Calculated properties

Task: estimate the optB88-vdW//r²SCAN+rVV10 result for the reaction [C4H9O3P]H* + Hf(MeCp)2Me(OMe) → [C4H9O3P]Hf(MeCp)2(OMe)* + CH4 (Hf(MeCp)2Me(OMe) = methoxo(methyl)bis(methylcyclopentadienyl)hafnium) at a full inhibitor layer of butylphosphonic acid (bound by BuPO3H2 + OH* → PC4H10O3* + H2O; 3.3 per nm²), less one molecule per cell, on amorphous HfO2 with 6.7 OH/nm² (supercell area of 1.19 nm²) (remark: not checked against measurements; one patch of a glass that a learned potential made).
Answer: E(adsorbed products) − E(separated reactants) -2.67 eV and ΔE_r for non-interacting reactants going to non-interacting products -2.37 eV